First-principles data

B6Nb2W (R-3m, No. 166) (in the Mo2WB6 lattice) was studied in DFT-r2SCAN, where its min. optical phonon freq. at Γ (imag. as negative) equals 104.5 1/cm.
KLaLi2P2 (P-3m1, No. 164) was studied in DFT-PBEsol, where its min. optical phonon freq. at Γ (imag. as negative) equals 85.44 1/cm, its average high-frequency dielectric constant equals 8.793 and its polarization-averaged long-wavelength refractive index equals 2.965.
Within PET-MAD-S 1.6 (machine-learned potential), MgPbSSe (P4/mmm) is found to have a min. optical phonon freq. at Γ (imag. as negative) of -134.5 1/cm.
AlGaP2 (C2/m, No. 12) (under an applied pressure of 1 GPa) was studied in DFT-PBEsol, where its min. optical phonon freq. at Γ (imag. as negative) equals 69.31 1/cm.